Calculated properties

PBEsol predicts that the (101) surface of TiNb2Ru3 (P4/mmm) (11.6 Å film) has an electronic density of states near the Fermi level (within about 0.2 eV) of 0.665 states/eV per atom.

BEEF-vdW gives the (110) surface of V5WRu4 (P4/mmm) (8.5 Å film) an electronic density of states near the Fermi level (within about 0.2 eV) of 1.044 states/eV per atom.

SG4 predicts that Hf₅Fe₄Cu (P4/mmm, no. 123) has an electronic density of states near the Fermi level (within about 0.2 eV) of 0.499 states/eV per atom.

r²SCAN gives the full-Heusler MnCo₂Al(110) surface (4.0 Å thick film) an electronic density of states near the Fermi level (within about 0.2 eV) of 0.498 states/eV per atom, a spin polarization ratio near the Fermi energy of -4.09 % and a maximum local spin moment of 3.542 μ_B.

r²SCAN gives the (010) surface of Au2GeBi2 (P-1) (12.0 Å film) an electronic density of states near the Fermi level (within about 0.2 eV) of 0.400 states/eV per atom.

HSEsol predicts that the NbPd₃Zn₂(110) surface (P4/mmm, no. 123) (4.0 Å thick film) has an electronic density of states near the Fermi level (within about 0.2 eV) of 0.522 states/eV per atom.

r²SCAN gives a (110)-oriented slab of MgAuIn (roughly 9 angstroms thick) an electronic density of states near the Fermi level (within about 0.2 eV) of 0.358 states/eV per atom.

PBEsol predicts that the ZrSnTe₄(110) surface (Imma, no. 74) (5.6 Å thick film) (remark: doubtful) has an electronic density of states near the Fermi level (within about 0.2 eV) of 0.318 states/eV per atom.

r²SCAN gives a (100) film of Au2InSn (about 8 Å thick ({11-20} on the underlying hexagonal axes), with Sb for the outermost In) an electronic density of states near the Fermi level (within about 0.2 eV) of 0.413 states/eV per atom.

vdW-DF-cx predicts that the LaPt(110) surface (Fm3̄m, no. 225) (16.8 Å thick film) has an electronic density of states near the Fermi level (within about 0.2 eV) of 0.608 states/eV per atom.

HSE06 predicts that the Nb₂CuCS₂(112̄0) surface (P3m1, no. 156) (6.6 Å thick film) has an electronic density of states near the Fermi level (within about 0.2 eV) of 0.132 states/eV per atom.

HSEsol gives Fe2Pt3Ni (P4/mmm) an electronic density of states near the Fermi level (within about 0.2 eV) of 0.433 states/eV per atom, a spin polarization ratio near the Fermi energy of -50.28 % and a maximum local spin moment of 3.502 μ_B.